Zn2SiO4 (R-3), interstitial H / the study of a defect (r2SCAN, against HSE06's band edges) / defect formation energy E$_{f}$ (E$_{F}$ at midgap, most favorable chemical potentials) 0.42 eV
triclinic Ag$_{2}$Te$_{4}$O$_{11}$ (P$\bar{1}$), substitutional N on the O site / the study of a defect (r2SCAN, against HSE06's band edges) / defect formation energy E$_{f}$ (E$_{F}$ at midgap, most favorable chemical potentials) 4.20 eV
triclinic Sr$_{3}$Hg$_{9}$TeS$_{11}$ (P1), Hg monovacancy / the study of a defect (r2SCAN+rVV10, against HSE06's band edges, with one trapped carrier's self-interaction removed) / defect formation energy E$_{f}$ (E$_{F}$ at midgap, most favorable chemical potentials) 1.00 eV
InAl3P4 (Pmc21), Si on P's site / the study of a defect (r2SCAN, against HSE06's band edges, with one trapped carrier's self-interaction removed) / defect formation energy E$_{f}$ (E$_{F}$ at midgap, most favorable chemical potentials) 1.43 eV
tetragonal CsPb (I4$_{1}$/acd), interstitial H atom / the study of a defect (r2SCAN+rVV10, against HSE06's band edges) / defect formation energy E$_{f}$ (E$_{F}$ at midgap, most favorable chemical potentials) 1.13 eV
tetragonal Sr$_{2}$MgTeO$_{6}$ (I4/m), O monovacancy / the study of a defect (r2SCAN, against HSE06's band edges) / defect formation energy E$_{f}$ (E$_{F}$ at midgap, most favorable chemical potentials) 1.49 eV
CuI (Pnma), interstitial H / the study of a defect (r2SCAN, against HSE06's band edges) / defect formation energy E$_{f}$ (E$_{F}$ at midgap, most favorable chemical potentials) 1.61 eV
orthorhombic LaBi$_{2}$Cu$_{3}$O$_{3}$S$_{3}$ (Pmmn), interstitial H atom / the study of a defect (r2SCAN, against HSE06's band edges) / defect formation energy E$_{f}$ (E$_{F}$ at midgap, most favorable chemical potentials) 1.81 eV